r²SCAN+rVV10//rev-vdW-DF2 gives Mo(NH)Br* → Mo(NH)* + Br* on the Mo/N-terminated β-Mo2N(001) surface (remark: the same calculation in rev-vdW-DF2 missed its lab check; the saddle has no imaginary mode on a rigid slab; the program warned about an electronic state) an activation barrier from the adsorbed reactant of 0.82 eV.
RPBE//rev-vdW-DF2 predicts that COH* dissociation to CO* + H* at the (10-15) surface of ruthenium has an activation barrier from the adsorbed reactant of 0.43 eV.
optB88-vdW//rev-vdW-DF2 predicts that the reaction iPr-dad* → CH3CH(CH3)NCHCHNC(CH3)CH3* + H* on Ni/Si-terminated NiSi(111) (iPr-dad: 1,4-diisopropyl-1,4-diazabutadiene) (remark: the same calculation in rev-vdW-DF2 missed its lab check; the surface itself rearranges) has an activation barrier from the adsorbed reactant of 1.32 eV.
RPBE//rev-vdW-DF2 gives the reaction Rh(CO)* → Rh* + CO* on Rh(111) precovered with 9.9 AlCl per nm² (periodic surface cell of 1.01 square nanometres) (remark: the surface itself rearranges; the layer rearranges into a higher form than its reference, and a lower one may exist) an activation barrier from the adsorbed reactant of 1.77 eV.
optB88-vdW//rev-vdW-DF2 gives the reaction CH3NH2* → CH3NH* + H* on N/Ti-terminated TiN(100) (remark: the same calculation in rev-vdW-DF2 missed its lab check) an activation barrier from the adsorbed reactant of 1.14 eV and an energy of the transition state relative to the gas-phase reactant of 0.06 eV.
optB88-vdW//rev-vdW-DF2 predicts that the decomposition of adsorbed MoO(acac) to adsorbed Mo(acac) and an adsorbed O atom on Mo(111) (acac: acetylacetonate) (remark: the same calculation in rev-vdW-DF2 missed its lab check) has an activation barrier from the adsorbed reactant of 0.87 eV.
r²SCAN+rVV10//rev-vdW-DF2 gives dissociation of adsorbed SiH2F2 into SiH2F* and F* on Si-terminated CoSi2(111) (remark: the same calculation in rev-vdW-DF2 missed its lab check) an activation barrier from the adsorbed reactant of 0.85 eV and an energy of the transition state relative to the gas-phase reactant of 0.62 eV.
optB88-vdW//rev-vdW-DF2 predicts that the reaction CH3N(CH)CH2CN(CH3)CH3* → CH3N(CH)CH2CN(CH2)CH3* + H* on Co(0001) (remark: the same calculation in rev-vdW-DF2 missed its lab check) has an activation barrier from the adsorbed reactant of 0.95 eV.
optB88-vdW//rev-vdW-DF2 predicts that the reaction Pt(CH3C(O)CHC(CH2)O)(acac)* → Pt(acac)* + CH3C(O)CHC(CH2)O* on Si-terminated PtSi(011) (axes b < a < c) (acac: acetylacetonate) (remark: the same calculation in rev-vdW-DF2 missed its lab check; the barrier may be far too high, as the path may not begin at the reactant's lowest pose) has an activation barrier from the adsorbed reactant of 0.48 eV.
RPBE//rev-vdW-DF2 gives the reaction Si2H6* → 2 SiH3* on Si-terminated C54-TiSi2(111) precovered with 4.4 CH3CH(CH3)O per nm² (periodic surface cell of 1.36 square nanometres) (remark: the surface itself rearranges; the layer rearranges into a lower form than its reference; an adsorbed state may be short-lived; the layer has a lower arrangement that the search missed; counts from the reactant's rearranged layer; the top may be too high, as its layer is in a higher form than the reactant's; the search may have missed a lower arrangement of the layer; only an estimate, as no saddle converged; the reactant is unbound in this method, so this means little) an activation barrier from the adsorbed reactant of 2.20 eV.
rev-vdW-DF2 predicts that the decomposition of chemisorbed or physisorbed CH3NH2 to surface-bound CH3NH and H on Al/Rh-terminated RhAl(110) (remark: this method missed its lab check) has an activation barrier from the adsorbed reactant of 1.09 eV and an energy of the transition state relative to the gas-phase reactant of 0.02 eV.
r²SCAN+rVV10//rev-vdW-DF2 gives the reaction ring-C5* → CCCCC* on Ir(211) (ring-C5: a ring of bare carbon atoms) (remark: the same calculation in rev-vdW-DF2 missed its lab check) an activation barrier from the adsorbed reactant of 0.65 eV.